First-principles data

We ran DFT (r2SCAN) on chalcopyrite GaCuTe2 and found that its calculated bandgap is 0.7 eV. Experiment gives it a band gap of 1.23 eV (chalcopyrite).
When zinc-blende InP (F-43m) (on the r2SCAN+rVV10 structure) is calculated with r2SCAN0, the calculated bandgap is 2.3 eV. Experiment gives it a band gap of 1.41 eV (direct).
We ran MS2 on YbPO4 (I41/amd) and found that its calculated bandgap is 0.7 eV.
When K2Mn(SO4)2·2H2O (#2) is calculated with HSEsol, the calculated bandgap is 5.7 eV.